The Si-F pair (Si on Mo's site and F off-centre on a vacant Mo site) in Mo in Im-3m (108-site supercell, 4.64 Å apart, on lattice sites 4.46 Å apart, sharing 1 host neighbour, F beside 5 Mo) was studied in r²SCAN, where its minimum F-Mo distance equals 2.19 Å and its offset Δr(F) from the lattice site equals 1.04 Å.